formula & case & method & D(E) averaged from about 0.2 eV below to about 0.2 eV above E$_F$ [states/eV per atom] & ⟨v$_F$⟩ [10⁵ m/s] & polarization-averaged intraband plasma energy [eV] & ω$_p$ (basal plane) [eV] & free-carrier plasma energy in the c direction [eV] & bulk resistivity × MFP, directional mean [10⁻¹⁶ Ω m²] \\
\hline
AlB2-type B$_2$Y & biaxial ε$_∥$ = -2.4%, (0001) plane & r²SCAN & 0.302 & 6.563 & 5.487 & 5.758 & 4.898 & 11.07 \\